Calculated properties

- tetragonal Li8Au [I4/mmm]: r2SCAN elongation of the equilibrium crystal shape 1.06, particle flatness (Wulff model) 1, Wulff area fraction of the main facet family 31 %, area-averaged γ of the equilibrium crystal shape (ECS) 0.50 J m⁻², formation energy of a 5 nm nanoparticle -0.094 eV/atom, sphericity of the equilibrium crystal shape 0.94
- sulvanite-type Cu3TaSe4 [P-43m]: r2SCAN+rVV10 elongation of the equilibrium crystal shape 1, particle flatness (Wulff model) 1, Wulff area fraction of the main facet family 74 %, area-averaged γ of the equilibrium crystal shape (ECS) 0.642 J m⁻², formation energy of a 5 nm nanoparticle -0.446 eV/atom
- CuBe2GaSe4 [I-42m]: r2SCAN+rVV10 elongation of the equilibrium crystal shape 1.01, particle flatness (Wulff model) 1, Wulff area fraction of the main facet family 64 %, area-averaged γ of the equilibrium crystal shape (ECS) 0.63 J m⁻², formation energy of a 5 nm nanoparticle -0.627 eV/atom, sphericity of the equilibrium crystal shape 0.91
- tetragonal Ti3NiZn2 [P4mm]: r2SCAN elongation of the equilibrium crystal shape 1, particle flatness (Wulff model) 1.02, Wulff area fraction of the main facet family 36.4 %, area-averaged γ of the equilibrium crystal shape (ECS) 1.91 J m⁻², formation energy of a 5 nm nanoparticle -0.042 eV/atom, sphericity of the equilibrium crystal shape 0.94
- monoclinic Rh4SnSb3 [Pm]: r2SCAN+rVV10 elongation of the equilibrium crystal shape 1.02, particle flatness (Wulff model) 1.05, Wulff area fraction of the main facet family 30 %, area-averaged γ of the equilibrium crystal shape (ECS) 1.473 J m⁻², formation energy of a 5 nm nanoparticle -0.349 eV/atom, sphericity of the equilibrium crystal shape 0.94
- orthorhombic La2Au3Sb [Pmm2]: r2SCAN+rVV10 elongation of the equilibrium crystal shape 1.01, particle flatness (Wulff model) 1.31, area-averaged γ of the equilibrium crystal shape (ECS) 0.943 J m⁻², formation energy of a 5 nm nanoparticle -0.746 eV/atom, sphericity of the equilibrium crystal shape 0.91
- orthorhombic MnCoSi: r2SCAN elongation of the equilibrium crystal shape 1.11, particle flatness (Wulff model) 1.057, Wulff area fraction of the main facet family 29 %, area-averaged γ of the equilibrium crystal shape (ECS) 2.04 J m⁻², formation energy of a 5 nm nanoparticle -0.265 eV/atom, sphericity of the equilibrium crystal shape 0.95
- Ti5Nb3 [Pmm2]: r2SCAN elongation of the equilibrium crystal shape 1.03, particle flatness (Wulff model) 1.085, area-averaged γ of the equilibrium crystal shape (ECS) 1.97 J m⁻², formation energy of a 5 nm nanoparticle 0.327 eV/atom, sphericity of the equilibrium crystal shape 0.95
- alpha-aluminium fluoride [R-3c]: r2SCAN+rVV10 elongation of the equilibrium crystal shape 1.04, particle flatness (Wulff model) 1, Wulff area fraction of the main facet family 29 %, area-averaged γ of the equilibrium crystal shape (ECS) 1.26 J m⁻², formation energy of a 5 nm nanoparticle -3.805 eV/atom, sphericity of the equilibrium crystal shape 0.962
- orthorhombic Y3IrO [Cmcm]: r2SCAN elongation of the equilibrium crystal shape 1.02, particle flatness (Wulff model) 1.182, Wulff area fraction of the main facet family 35 %, area-averaged γ of the equilibrium crystal shape (ECS) 1.05 J m⁻², formation energy of a 5 nm nanoparticle -1.514 eV/atom, sphericity of the equilibrium crystal shape 0.94
- perovskite GdTiO3: r2SCAN elongation of the equilibrium crystal shape 1, particle flatness (Wulff model) 1.02, Wulff area fraction of the main facet family 52 %, area-averaged γ of the equilibrium crystal shape (ECS) 1.391 J m⁻², formation energy of a 5 nm nanoparticle -3.360 eV/atom, sphericity of the equilibrium crystal shape 0.94
- orthorhombic barium monogermanide (BaGe) [Cmcm]: r2SCAN+rVV10 elongation of the equilibrium crystal shape 1.24, particle flatness (Wulff model) 1.34, Wulff area fraction of the main facet family 49 %, area-averaged γ of the equilibrium crystal shape (ECS) 0.528 J m⁻², formation energy of a 5 nm nanoparticle -0.593 eV/atom
- Mn7ZnN2 [P4/mmm]: r2SCAN elongation of the equilibrium crystal shape 1, particle flatness (Wulff model) 1.02, area-averaged γ of the equilibrium crystal shape (ECS) 1.485 J m⁻², formation energy of a 5 nm nanoparticle -0.210 eV/atom, sphericity of the equilibrium crystal shape 0.90
- tetragonal YRh2Ge2 [I4/mmm]: r2SCAN elongation of the equilibrium crystal shape 1, particle flatness (Wulff model) 1.4, Wulff area fraction of the main facet family 40.9 %, area-averaged γ of the equilibrium crystal shape (ECS) 1.44 J m⁻², formation energy of a 5 nm nanoparticle -0.757 eV/atom, sphericity of the equilibrium crystal shape 0.93
- rhombohedral Ba3Lu4O9 [R3]: r2SCAN elongation of the equilibrium crystal shape 1.04, sphericity of the equilibrium crystal shape 0.921
- tetragonal Ca5Au2Sb [I4/mcm]: r2SCAN+rVV10 elongation of the equilibrium crystal shape 1, particle flatness (Wulff model) 1.14, Wulff area fraction of the main facet family 20 %, area-averaged γ of the equilibrium crystal shape (ECS) 0.774 J m⁻², formation energy of a 5 nm nanoparticle -0.656 eV/atom, sphericity of the equilibrium crystal shape 0.98
- orthorhombic TaRhSi [Pnma]: r2SCAN elongation of the equilibrium crystal shape 1.01, particle flatness (Wulff model) 1.03, Wulff area fraction of the main facet family 41 %, area-averaged γ of the equilibrium crystal shape (ECS) 2.586 J m⁻², formation energy of a 5 nm nanoparticle -0.594 eV/atom, sphericity of the equilibrium crystal shape 0.95
- ScNiAl2 [Cmcm]: r2SCAN elongation of the equilibrium crystal shape 1.01, particle flatness (Wulff model) 1.097, Wulff area fraction of the main facet family 32 %, area-averaged γ of the equilibrium crystal shape (ECS) 1.79 J m⁻², formation energy of a 5 nm nanoparticle -0.465 eV/atom, sphericity of the equilibrium crystal shape 0.96
- Heusler LiRhGa2: r2SCAN+rVV10 elongation of the equilibrium crystal shape 1, particle flatness (Wulff model) 1, area-averaged γ of the equilibrium crystal shape (ECS) 1.264 J m⁻², formation energy of a 5 nm nanoparticle -0.441 eV/atom, sphericity of the equilibrium crystal shape 0.96
- tetragonal NdCr2Ge2N [P4/mmm]: r2SCAN elongation of the equilibrium crystal shape 1, particle flatness (Wulff model) 1.276, area-averaged γ of the equilibrium crystal shape (ECS) 1.28 J m⁻², formation energy of a 5 nm nanoparticle -0.494 eV/atom, sphericity of the equilibrium crystal shape 0.96
- hexagonal niobium diboride: r2SCAN+rVV10 elongation of the equilibrium crystal shape 1, particle flatness (Wulff model) 1.05, Wulff area fraction of the main facet family 100 %, area-averaged γ of the equilibrium crystal shape (ECS) 2.13 J m⁻², formation energy of a 5 nm nanoparticle -0.605 eV/atom, sphericity of the equilibrium crystal shape 0.88
- monoclinic LaNiGa [P21/c]: r2SCAN+rVV10 elongation of the equilibrium crystal shape 1.1, particle flatness (Wulff model) 1.07, Wulff area fraction of the main facet family 20 %, area-averaged γ of the equilibrium crystal shape (ECS) 1.339 J m⁻², formation energy of a 5 nm nanoparticle -0.396 eV/atom, sphericity of the equilibrium crystal shape 0.95
- trigonal ordered Hf0.5Ti1.5C [P-3m1]: r2SCAN elongation of the equilibrium crystal shape 1, particle flatness (Wulff model) 1.28, Wulff area fraction of the main facet family 42 %, area-averaged γ of the equilibrium crystal shape (ECS) 2.117 J m⁻², formation energy of a 5 nm nanoparticle -0.446 eV/atom, sphericity of the equilibrium crystal shape 0.90
- trigonal Pr2SeS2 [P-3m1]: r2SCAN+rVV10 elongation of the equilibrium crystal shape 1, particle flatness (Wulff model) 1.19, Wulff area fraction of the main facet family 71 %, area-averaged γ of the equilibrium crystal shape (ECS) 0.63 J m⁻², formation energy of a 5 nm nanoparticle -2.159 eV/atom, sphericity of the equilibrium crystal shape 0.862